{"formula": "otherwise H-terminated Si(110)", "case": "band of the symmetric Si-Cl stretch of Cl bonded to Si (mixed with the motion of the slab's own bonds; Si-Si stretch of Si bonded to three Cl and Si; the lower in wavenumber of 2 such; one mode per cell) at the reacting site after the step SiCl4(g) → SiCl3* + Cl* (at two bonded surface atoms (bare Si and bare Si)), cell area 1.3 nm²", "xc": "DFT-PBEsol", "remark": "the product may have lower forms; less sure, as it couples to atoms that were held", "harmonic wavenumber [cm-1]": 373}
{"formula": "a free-standing (111) film of 6 cation layers cut from polar orthorhombic (Pca21) HfO2", "case": "polar axis c, with 1 × (OH⁻ added on the positive face and H⁺ added on the negative face), doped with 2 Gd for Hf and 1 O vacancy per 45 Å² cell, dopants in the outermost cation layer at the polarization's negative face", "xc": "r2SCAN+rVV10", "remark": "not checked against measurements; includes a lasting rearrangement of the host", "mean effective coordination number of Gd": 5.85, "mean bond length of Gd [Å]": 2.293, "mean Bader charge of Gd [e]": 2.12, "shortest distance from Gd to Gd [Å]": 3.51, "shortest distance from Gd to O vacancy [Å]": 1.83, "mean change in the bond vectors far from the dopants [Å]": 0.00}
{"formula": "zinc-blende boron nitride", "case": "vanadium dopant on a B site, charge 0, spin 1, about Td symmetry, nucleus: V with 4 N at 1.83 Å, part of the defect and with the most spin", "xc": "PBEsol on HSE06 geometries", "remark": "not checked against measurements", "quadrupole coupling eQVzz/h of ⁵¹V [MHz]": 0.00}
{"formula": "3C-SiC:Tl (F-43m, 1.56% of C sites, [Tl] = 7.6×10²⁰ cm⁻³)", "case": "periodically repeated neutral dopants, lattice constants fixed at the undoped r2SCAN values, no SOC", "xc": "TASK on r2SCAN geometries", "remark": "not checked against measurements", "calculated mean energy of the minority-spin Tl p level in the gap (above the valence band edge) [eV]": 1.85, "calculated bottom of the minority-spin Tl p level in the gap (above the valence band edge) [eV]": 1.48, "calculated top of the minority-spin Tl p level in the gap (above the valence band edge) [eV]": 2.18, "filling of the minority-spin Tl p level in the gap [%]": 66, "share on Tl of the minority-spin Tl p level in the gap [%]": 32}
{"formula": "Al(C₂H₅)₂I adsorbed on the Al-terminated (110) surface of γ-TiAl", "xc": "rev-vdW-DF2", "remark": "this method missed its lab check on binding energies; some starts fell apart, so it may be short-lived", "harmonic free energy of adsorption at 10 Pa (200 °C) [eV]": -0.08, "harmonic free energy of adsorption at 10 Pa (300 °C) [eV]": 0.21}
{"formula": "niobium carbide", "sg": "Fm-3m, cubic", "case": "Pt dopant on a Nb site (PtNb)", "xc": "DFT (r2SCAN)", "Bader charge of Pt [e]": 0.44, "magnetic moment of Pt [μB]": 0, "relaxation volume [Å³]": 0.1, "shortest Pt-C distance [Å]": 2.24}
{"formula": "GeSe with an amorphous structure", "case": "reaction Ge-Se + CH3OH → Ge-OCH3 + H-Se of one molecule with one Ge-Se bond, one representative reaction site, 2.42 Å bond, target Ge linked to 3 Se and 1 Ge, leaving-group Se linked to 2 Ge at 93° to that bond", "xc": "r2SCAN on r2SCAN+rVV10 geometries", "remark": "not checked against measurements; a learned potential made the glass", "energy of the molecule beside the bond before it reacts (relative to the free gas and the empty glass) [eV]": 1.45}
{"formula": "MnCl2(10-14)", "case": "reaction Mn* + 2 Cl* + 2 PF3(g) → Mn vacancy + MnCl2(PF3)2(g) at a top Mn atom (originally bonded to 5 Cl), 1.58 nm² cell", "xc": "RPBE//r2SCAN+rVV10", "remark": "not checked against measurements", "overall reaction energy per atom removed [eV]": 0.98}
{"formula": "the reaction cyclo[C(CH2O)CHCHCHCH]* → cyclo[C(CHO)CHCHCHCH]* + H* on Rh(100)", "xc": "r2SCAN+rVV10//rev-vdW-DF2", "remark": "the same calculation in rev-vdW-DF2 missed its lab check", "activation barrier from the adsorbed reactant [eV]": 0.79}
{"formula": "zircon-type hafnium silicate", "case": "interstitial Cu (Cuᵢ), using elemental reference phases for the atomic chemical potentials", "xc": "hybrid DFT (HSE06)", "remark": "a lower state may be missing; not checked against measurements", "formation energy with Fermi level in mid gap [eV]": 3.27, "most stable charge with Fermi level in mid gap [e]": 1, "formation energy with Fermi level at valence band top (charge +2) [eV]": -2.51, "formation energy with Fermi level at valence band top (charge +1) [eV]": -0.36, "formation energy with Fermi level at valence band top (charge -1) [eV]": 11.24}
{"formula": "the reaction Ru(C2H5)Cp(CO)2* → Ru(cyclo[CCHCHCHCH])(C2H5)(CO)2* + H* on Ru(10-15) precovered with 8.9 CO per nm²", "case": "1.69 nm² cell", "xc": "harmonic transition-state theory on optB88-vdW//rev-vdW-DF2", "remark": "the same calculation in rev-vdW-DF2 missed its lab check on clean surfaces' barriers; the barrier may be far too high, as the path may not begin at the reactant's lowest pose; may be too fast, as any rise to the separated fragments isn't counted", "log10 of the forward rate constant in s⁻¹ (200 °C)": 2.1, "log10 of the forward rate constant in s⁻¹ (300 °C)": 4.0, "log10 of the forward rate constant in s⁻¹ (400 °C)": 5.3}
{"formula": "a Ga vacancy with added 3 H near the interface of pseudomorphic Al0.25Ga0.75N on GaN(0001)", "case": "4.2 Å into the Al0.25Ga0.75N from interface 1, the Ga face, (0001), of GaN against Al0.25Ga0.75N", "xc": "HISS", "remark": "one site in one model; shallow levels aren't counted", "stable charge with the Fermi level at the VBM of GaN [e]": 1, "stable charge with the Fermi level at the CBM of GaN [e]": 0.00}